Formula  Case  Method  Electron affinity [eV]
wurtzite LiCl (11-20)  d_slab = 11.8 Å  DFT-PBE  1.72